Computed values

compound & symmetry & system & functional & result \\
\hline
Zn$_3$Cd$_3$S$_4$Te$_2$ & #156 & neutral S-site vacancy (V$_{\mathrm{S}}$) (site 2 of 4), 36 atoms per supercell & r2SCAN+rVV10 & calculated largest eigenvalue gap in the neighborhood of the Fermi level 0.751 eV; calculated electronic gap between occupied and empty levels 0.751 eV \\
β′-MoO$_3$ & - & substitutional Zn on the Mo site (Zn$_{\mathrm{Mo}}$) (site 2 of 2), sublattice concentration 1/8 & r2SCAN & lattice parameter a 7.271 angstrom; b lattice parameter 7.536 angstrom; cell parameter along the c axis 10.82 angstrom; mean dopant–neighbour distance over the 6 closest atoms 2.035 angstrom; change in cell volume per atom 2.053 % \\